Calculated properties

Task: estimate the optB86b-vdW on r2SCAN geometries result for osmium diffusion via vacancies in Ta2AlC (P6_3/mmc) (Al-site substitutional–vacancy pair, vacancy also on the Al site) (remark: not checked against measurements; activation energies built on it missed their lab check).
Answer: migration barrier within the (001) plane 1.08 eV and highest transition-state energy among the impurity hops, referenced to the ground-state impurity–vacancy complex 1.08 eV

Q: What does ωB97M-V/SMD//B3LYP-D4 with no outer waters give for [Mg(C6H6O7)(H2O)3] (solvent: water) (octahedral, singlet, ligand bound by 1 alcohol OH and 2 carboxyl O, protonated at carboxyl O and coordinated alcohol O; ligand, in any protonation state: citrate)?
A: The E(HOMO) is -10.028 eV, the orbital energy of the possibly diffuse LUMO is 0.493 eV, the continuum solvation energy is -304.5 kJ mol⁻¹ and the μ is 28.40 D.

Q: What does r2SCAN+rVV10 give for the clean (110) surface of rutile-phase SnO2 following HBr adsorption to a coverage of 0.8 molecules/nm² (1.29 nm^2 surface supercell) (remark: sensitive to the slab's thickness)?
A: The initial mean Bader charge of surface O later bonded to 1 added H is -1.22 e, the mean net atomic charge (Bader) after modification, surface O with 1 added H neighbours is -1.27 e, the mean O–Sn back-bond length before modification, for back bonds that stay intact, surface O bonded to 1 of the added H is 1.978 Å and the avg. O-Sn back bond length, modified surface, intact bonds, surface O with 1 added H is 2.111 Å.

Q: What does DFT-r2SCAN give for decohesion between adjacent (210) planes in CoSi2 (Fm-3m) (isostructural with calcium fluoride) (remark: this method missed its lab check; r2SCAN probably overstates the clean faces' magnetism; leaves out plastic flow and lattice trapping)?
A: The ideally brittle (Griffith) mode I toughness, minimised over crack front orientation is 0.97 MPa m^0.5 and the Griffith K_Ic for the toughest crack-front direction is 1.01 MPa m^0.5.

Task: estimate the r2SCAN molecular dynamics result for the recoil ejection of H from the surface of Si0.5Ge0.5(100)-(2×1):H surface (initially one H per dimer atom) with HCl added at a coverage of 4.9 nm⁻² (H coordinated to 1 Ge of the surface and sitting 1.98 Å below the top atom, one run after a 3.443 eV kick straight out along the normal, lateral cell area 1.22 nm², 0 K).
Answer: attractive force drawing H back to the surface after 2.22 fs 2.87 eV/Å, attractive force drawing H back to the surface after 5.2 fs 2.33 eV/Å, attractive force drawing H back to the surface after 9.7 fs 0.67 eV/Å, attractive force drawing H back to the surface after 15.96 fs 0.21 eV/Å, attractive force drawing H back to the surface after 25.19 fs 0.03 eV/Å and attractive force drawing H back to the surface after 33.93 fs 0.00 eV/Å

Q: What does HSE06 on r2SCAN geometries give for a Zn atom (bonded to 4 O; to 5 O without the defect; 2.08 Å from the defect) at an O vacancy (charge 0; the missing O was bonded to 1 In, 1 Ga and 2 Zn; nearest metals In at 1.6 Å, Ga at 1.9 Å, Zn at 2.1 Å, Zn at 2.1 Å and Zn at 3.5 Å) in amorphous InGaZnO_x (In/Ga/Zn molar ratio 1/3/6) (remark: such values missed their lab check; a learned potential made the glass)?
A: The ⁶⁷Zn quadrupolar coupling constant C_Q is -18.2 MHz.

Q: What does CCSD(T)//ωB97X-D3(BJ) give for the gas-phase dissociative ionization e⁻ + SnCl4(NH3) → SnCl3(NH3) + Cl⁺ + 2 e⁻ (remark: not checked against measurements)?
A: The thermochemical threshold at 0 K is 16.35 eV.

Task: estimate the DFT (LDA) result for a TiO2/SiO2 superlattice (anatase structure, (001) orientation) (5 and 1 cation planes in turn, stress-free, space group C2, the ideal anatase cell's axes a ≤ b, single domain at 0 K and fixed strain) (remark: the same calculation in r2SCAN+rVV10 missed its lab check; functionals give different space groups).
Answer: dielectric constant κ normal to the layers, averaged over the field range ±1 MV/cm 18.4, change in cross-plane polarization from 0 to 1 MV/cm 1.54 μC/cm2 and dielectric energy density under a field of 1 MV/cm applied normal to the layers 0.77 J/cm³

Task: estimate the DFT-r2SCAN result for a Si dangling bond (backed by two Si and one O) with added Cl near the interface of SiO2 on Si0.75Ge0.25(001) strained to Si (0.8 Å deep in Si0.75Ge0.25, measured from interface 2) (remark: one site in one model; the site was built around H, so may be tight; a lower structure may be missing; not checked against measurements).
Answer: passivation reaction energy relative to Cl2 molecules, with the Fermi level at Si0.75Ge0.25 midgap (negative if exothermic) -1.58 eV and passivation energy ΔE_pass with HCl as precursor and 1/2 H2 as by-product (negative = exothermic), EF at midgap of Si0.75Ge0.25 -0.61 eV

Q: What does LAK on r2SCAN geometries give for an O atom (of a hydroxyl; neighbours Zn at 2.09 Å (which has 5 O), In at 2.15 Å (5 O), In at 2.16 Å (5 O); H at 0.995 Å; 0.99 Å from the defect) at interstitial H (charge -1; as a hydroxyl; nearest metals Zn at 2.2 Å, Zn at 2.5 Å, Zn at 2.6 Å, In at 2.8 Å and In at 2.9 Å) in amorphous In-Zn-O with In:Zn = 1:2 (remark: such values missed their lab check; a learned potential made the glass; it may ionize in a larger cell; metals trap two of the electrons, and in HSE06 such forms are almost never as stable as charge +1)?
A: The oxygen-17 quadrupolar coupling C_Q is -5.30 MHz and the quadrupolar asymmetry is 0.16.

Q: What does ωB97M-V/SMD//B3LYP-D4 give for the NH3-facilitated splitting of the Si–N linkage of Si(NH2)(OH)2-NHSiH3 (a molecular model of silicon nitride) by water in aqueous media (3 extra explicit H2O, [etchant] = 1 M, associative pathway) (remark: this method missed its lab check; in ωB97M-V/SMD it lies below a neighboring minimum, so is no barrier from that side)?
A: The ΔG‡(TS2, H transfer) measured from the separated reactants at 25 °C is 15.1 kJ mol⁻¹ and the relative free energy ΔG of the Si–N bond-breaking transition state TS5 at 25 °C (separated reactants taken as zero) is 19.9 kJ mol⁻¹.

Task: estimate the LAK on r2SCAN geometries result for an O atom (bonded to 1 In and 2 Ga; 3.10 Å from the defect) at an O vacancy holding one H (charge +1; as H on metal; the missing O was bonded to 3 In and 1 Ga; nearest metals In at 2.5 Å, In at 2.5 Å, In at 2.7 Å, Ga at 2.7 Å and In at 3.0 Å) in amorphous In-Ga oxide (In:Ga = 1:1) (remark: such values missed their lab check; a learned potential made the glass; includes a lasting rearrangement of the glass).
Answer: oxygen-17 quadrupolar coupling C_Q 4.80 MHz

Q: What does DFT-HSE06 give for fluorine at the oxygen position in wurtzite BeO (overall spin moment 0 μB when the defect charge is -1, 1 μB when it is -2) (remark: one charge is never the lowest (negative U); from an extrapolated curve; such barriers missed their lab check, and real ones can be far lower)?
A: The Marcus barrier for electron capture in charge state -1 is 0.37 eV.

Q: What does DD-r2SCAN give for W on In's site next to a vacancy of Ga in InGaZnO4 (P2/m) (with its cations ordered, on the In site with 6 O neighbours at a mean 2.19 Å, net spin 1 μB at charge +1 and 0 μB at charge 0, in a metastable form at charge +1) (remark: the same atoms are lower as another defect; such values missed their lab check)?
A: The spectral width of the emission at T = 0 K (e⁻ capture, initial q = +1) is 0.48 eV and the FWHM at 0 K of the luminescence from hole capture by a centre of charge 0 is 0.38 eV.

Task: estimate the DFT-PBEsol result for a single W atom adsorbed on the Pt(111) surface at a biaxial tensile strain of 1.5%.
Answer: nearest-neighbor Pt distance at the lowest-energy site 2.32 Å, adatom z coordinate at its ground-state site, with the clean surface's topmost atom at z = 0 1.47 Å, Bader charge at the lowest-energy site 1.05 e, unsigned Hirshfeld spin moment of the adatom in its ground-state adsorption site 0.00 Bohr magnetons and hcp−fcc hollow-site energy difference 0.156 eV

Q: What does optB88-vdW//rev-vdW-DF2 give for cyclo[C(CH2CH3)(SiCl2)CHCHCHCH] adsorbed on Ni/Si-terminated NiSi(010) (axes b < a < c) (remark: the same calculation in rev-vdW-DF2 missed its lab check)?
A: The reaction energy of formation from gaseous CH4, SiH4, HCl and H2 is 2.62 eV.